According to scalar-relativistic ωB97M-V, the Ne + Y system (two neutral atoms in free space) (lowest electronic state found, spin-unrestricted) (remark: unlike r2SCAN's) has a net number of unpaired spins (0.9 Å apart) of 1. At the r²SCAN+rVV10 level, a 3-atom W cluster on Ru(0001), with a quarter layer of O in hcp hollows (2×2) (lowest form found, including any reaction with the surface) (remark: it reacts with the surface, and a lower structure may well be missing; the slab's magnetism may be an artefact) shows a shortest W-W distance within the cluster of 2.98 Å, a shortest distance to a surface O atom of 1.78 Å, a net Bader charge on the cluster of 4.80 e, a net Hirshfeld spin moment on the cluster of 0.0 μB and an adhesion energy against the free cluster frozen in this shape (positive if bound) of 22.88 eV. According to r²SCAN ΔSCF, a Zn atom (with a share of the trapped electrons; neighbours O at 1.96, 1.99 and 2.08 Å; nearest metal Zn at 2.46 Å; 2.44 Å from the defect) at interstitial H (charge -1; as a hydroxyl; nearest metals Ga at 2.4 Å, Zn at 2.4 Å, Zn at 2.6 Å, Zn at 2.7 Å and Zn at 2.9 Å) in amorphous In-Ga-Zn-O (In:Ga:Zn = 2:1:2) (remark: not checked against measurements; a learned potential made the glass; metals trap two of the electrons, and in HSE06 such forms are almost never as stable as charge +1; includes a lasting rearrangement of the glass; without the cell's charged background, about 0.2 eV higher per unit of positive charge) has a core-level Zn 2p binding-energy shift (relative to its element's mean in the defect-free film) of 0.25 eV. According to r²SCAN+rVV10, the reaction MoCl5 → MoCl4* + Cl* at a full inhibitor layer of methanethiol (bound by MeSH → CH3S* + ½ H2; 6.2 per nm²) on bare TiN(100) slab (1.78 nm² cell) (remark: not checked against measurements; other bonds change too) has a reaction energy (from the separated reactants to the adsorbed products) of -2.75 eV.